Simulation summary

Calculations on AlCoTaLi(110) in No. 216 (12.5 Å film) with DFT-LDA yield a work function Φ of 3.63 eV.
With MACE-MPA-0 (machine-learned potential), we obtain for the (10-10) surface of Ti6InSb2 in P-62m (12.5 Å film) a surface energy γ of 1.36 J/m2.
With SCAN+rVV10, we obtain for ZnCdMgSe3(010) in No. 44 (8.3 Å film) an electron affinity χ of 3.89 eV.
With SG4, we obtain for the (110) surface of ScRhCuAl in F-43m (10.9 Å film) a work function Φ of 3.86 eV.
Calculations on F at the O position (next to 1 Ti) in Ti2ZrBa3O9 in No. 38 (1 in 18) with r2SCAN meta-GGA yield a cell parameter a of 12.10 Å, a lattice parameter b of 5.831 Å, a unit-cell parameter c of 5.845 Å, a mean distance between the dopant and the closest atom of 2.219 Å and a change in cell volume per atom of -0.337 %.
With WC, we obtain for CoPTe(010) in No. 29 (17.4 Å film) a calculated energy gap of 0.32 eV.
Calculations on a neutral Ga vacancy (site 1 of 3) in Ga3Sr3N5 in No. 2 (44-atom cell) with DFT (PBEsol) (remark: doubtful: the moment doesn't fit the electron count, so bands are partly filled on this k-mesh) yield a calculated largest energy gap near the Fermi level of 1.321 eV and a calculated gap between the highest occupied and lowest unoccupied levels of 0.000 eV.
Calculations on Ti at the Ga position in hexagonal GaYO3 in No. 185 (1 in 6) with r2SCAN meta-GGA yield a cell parameter a of 6.076 Å, a unit-cell parameter c of 11.63 Å, an average bond length at the dopant site (5 nearest neighbors) of 2.002 Å and a change in cell volume per atom of 0.798 %.
Calculations on N at the O position in TaFeRa2O6 in No. 225 (1 in 24) with DFT (PBEsol) (remark: not the ground state) yield a net magnetic moment of the simulation cell (spin only) of 19 Bohr magnetons and a largest local magnetic moment (spin contribution) of 3.906 Bohr magnetons.
Calculations on CoV7 in No. 139 with MACE-MPA-0 (machine-learned potential) yield a ΔEf of -0.07 eV per atom.
Calculations on CuNaC2 in No. 123 with DFT (PBEsol) yield a VRH shear modulus G of 23.01 GPa, a Hill-averaged Young's modulus of 59.23 GPa, an elastic tensor component C11 of 42.16 GPa, an elastic tensor component C12 of 14.38 GPa and an elastic tensor component C13 of 3.13 GPa.
With r²SCAN+SOC, we obtain for Bi substituting for Sn in SnSi5C6 in P-4m2 (1 in 4) a substitutional energy of 3.60 eV.
With r2SCAN meta-GGA, we obtain for the (11-20) surface of Ni3Cu in R-3m (6.2 Å film) a mean density of states in a window of roughly ±0.2 eV centred on EF of 1.034 states/eV per atom, a spin polarisation of the electronic states near the Fermi level of -73.27 % and a largest local magnetic moment (spin contribution) of 0.837 Bohr magnetons.
Calculations on a neutral In-on-Pd antisite (14-fold site) in SnIn2Pd4Ca in No. 166 (32-atom cell, from the pure elements) with DFT (PBEsol) (remark: doubtful) yield a defect formation enthalpy ΔHf of 1.79 eV.
With r²SCAN+D3(BJ)-ATM, we obtain for B at the C position (next to 2 Hf, 3 Ta and 1 V) in VTa4HfC4 in No. 10 (1 in 16) a substitutional energy of 0.68 eV.
With PBEsol+D3(BJ), we obtain for the neutral H interstitial in HgCd2S3 in No. 186 (36-atom cell, from the pure elements) (remark: doubtful: it includes the strain energy of another functional's geometry) a defect formation enthalpy ΔHf of 0.91 eV.
With r2SCAN meta-GGA, we obtain for a (100) surface slab of Mn2CaNP (about 7 Å thick (on the ordered crystal's own axes), with Fe for the outermost Mn) (remark: doubtful) a work function Φ of 3.64 eV.
Calculations on In at the Hf position in SnHfSrRaO6 in No. 216 (1 in 4) with revTPSS (remark: doubtful) yield a net magnetic moment of the simulation cell (spin only) of 0.307 Bohr magnetons and a largest local magnetic moment (spin contribution) of 0.023 Bohr magnetons.
With optPBE-vdW, we obtain for Pd substituting for Ni in ScRhNiZn in F-43m (1 in 8) a substitutional energy of -0.70 eV.
With DFT-LDA, we obtain for a sheet of MnTe2S6 in C2/m (1 layer) a largest local magnetic moment (spin contribution) of 2.700 Bohr magnetons.
Calculations on GaNiRh2Sc4(10-10) in No. 166 (5.2 Å film) with DFT (PBEsol) yield a surface energy γ of 1.67 J/m2.
With r²SCAN+D3(BJ), we obtain for a freestanding sheet of ZrHfS2Te2 in No. 12 (2 layers) a work function Φ of 5.07 eV.
Calculations on GaNiZr4(101) in No. 124 (8.2 Å film) with r²SCAN+rVV10 yield a work function Φ of 3.67 eV.
Calculations on Cd substituting for Al in In3Al2P5 in C2/m (1 in 6) with r2SCAN meta-GGA yield a mean density of states in a window of roughly ±0.4 eV centred on EF of 0.419 states/eV per atom.
Calculations on a neutral Fe vacancy in Al5Fe in No. 140 (24-atom cell) with r2SCAN meta-GGA yield an average outward breathing displacement of the defect's nearest neighbours of 0.047 Å and a maximum host-atom displacement Δr_max of 0.076 Å.
With DFT-LDA, we obtain for a neutral Ge-on-Nb antisite in NbZrCGe in No. 164 (32-atom cell) a mean density of states in a window of roughly ±0.4 eV centred on EF of 0.403 states/eV per atom.
With DFT (PBEsol), we obtain for a (0001) surface slab of barium (Ba) (about 14 Å thick, with Sr for the outermost Ba) a work function Φ of 2.42 eV.
Calculations on Sn substituting for Pb in BaPbTi2O6 in Amm2 (1 in 4) with DFT (PBEsol) (remark: doubtful: it relaxed to a cell whose proportions differ from the given one's by over 8%) yield a calculated largest energy gap near the Fermi level of 1.399 eV and a calculated gap between the highest occupied and lowest unoccupied levels of 1.399 eV.
Calculations on a neutral K vacancy in KBC4N4 in No. 88 (40-atom cell, from the pure elements) with PET-OMat-S (machine-learned potential) yield a defect formation enthalpy ΔHf of 4.07 eV.
With vdW-DF2, we obtain for a neutral Ba vacancy in Mg2BaS3 in No. 71 (30-atom cell, from the pure elements) (remark: doubtful) a defect formation enthalpy ΔHf of 6.59 eV.
With r2SCAN meta-GGA, we obtain for MoW2Ta(110) in No. 216 (11.2 Å film) a mean density of states in a window of roughly ±0.2 eV centred on EF of 0.617 states/eV per atom.
Calculations on SnHgCu2Se2S2 in No. 42 with DFT (PBEsol) yield a volume of 22.6 Å³/atom.